[r2SCAN+rVV10 shifted to the HSE06 gap] Sr2SnTe2S2 [P21/m]: refractive index n_b at 589 nm = 2.58, n(589 nm) for E ⊥ bc = 2.73, n_c(589 nm) = 4.56
[r2SCAN] Pd3AuSn [C2/c]: imaginary part of the interband dielectric function at 0.5 eV = 50, imaginary part of the interband dielectric function at 0.75 eV = 26, imaginary part of the interband dielectric function at 1 eV = 18, imaginary part of the interband dielectric function at 1.25 eV = 18, imaginary part of the interband dielectric function at 1.5 eV = 16, imaginary part of the interband dielectric function at 2 eV = 14
[r2SCAN] Sc2Co3Al9 [Cmcm]: average net Bader charge per Sc atom = 1.44 e, average net Bader charge per Co atom = -4.13 e, average net Bader charge per Al atom = 1.06 e
[r2SCAN] Sc4Sb3As [Cmmm]: heat of formation = -1.21 eV atom⁻¹
[r2SCAN] ScTaFe4 [F-43m]: Bader volume averaged over Sc sites = 10.1 Å³, Bader volume averaged over Ta sites = 17.4 Å³, Bader volume averaged over Fe sites = 14.0 Å³
[r2SCAN] Ca2Ag3Al [P63/mmc]: imaginary part of the interband dielectric function at 0.5 eV = 113, imaginary part of the interband dielectric function at 0.75 eV = 76, imaginary part of the interband dielectric function at 1 eV = 41, imaginary part of the interband dielectric function at 1.25 eV = 24, imaginary part of the interband dielectric function at 1.5 eV = 15, imaginary part of the interband dielectric function at 2 eV = 14
[r2SCAN] Li4SeS [P4/mmm]: shortest Li–S bond length = 2.50 Å, shortest Li–Se bond length = 2.56 Å
[r2SCAN] Nb9O21(PO4) [C2]: shear modulus = 76.7 GPa, modulus of elasticity = 200 GPa, Poisson's ratio (μ) = 0.30, mass per unit volume = 4.48 g/cm^3, bulk modulus = 168 GPa, universal anisotropy factor A_U = 1.3
[r2SCAN+rVV10] NbS2 [P-6m2]: heat of formation = -1.20 eV atom⁻¹ [experiment: NbS2 (phase not stated): formation enthalpy -356 kJ/mol (298.15 K)]
[r2SCAN] MnRh6Zn [P4/mmm]: heat of formation = -0.18 eV atom⁻¹
[r2SCAN+U] AgCo(SO4)2 [P-1]: pressure coefficient of the band gap dE_g/dP = -34.8 meV/GPa, calculated change in band gap per unit volumetric strain = 1.32 eV, calculated direct-gap volume deformation potential a_V = 1.46 eV, d ln M/d ln V = 0.01, bulk modulus = 37.9 GPa
[r2SCAN+U] La3Mo14O30 [P1]: calculated E_g^dir = 0.99 eV